- Mo₂Cr₄Nb [R3̄m]: r2SCAN formation energy 0.23 eV/atom
- AlScHgSe₂Te₂ [C2], lattice parameters set to HgAlGaSe₂Te₂ values: PBEsol theoretical lowest direct bandgap 1.044 eV
- HgMgCd₄Se₄Te₂ [Pmm2]: PBEsol theoretical lowest direct bandgap 0.284 eV
- RhCs₂Br₅ [P4/mmm], lattice parameters set to Cs₂RhCl₅ values: r2SCAN mean distance to the closest neighbouring atom 2.755 Å, mean radius of the first coordination shell around the bromine site 2.483 Å